DFT results

compound & system & functional & remark & ε(+2/+1) − E_VBM, 4H-SiC [eV] \\
\hline
one C atom replacing Si in the vicinity of the SiO2/4H-SiC(11-20) interface & 2.0 Å into the amorphous SiO2 from interface 2, at a site bonded to 1 C + 3 O & r2SCAN & one site in one model; one charge is only metastable; includes a wider rearrangement of the stack; its depth differs with its charge; the same calculation in HSE06 missed its lab check & -0.82 \\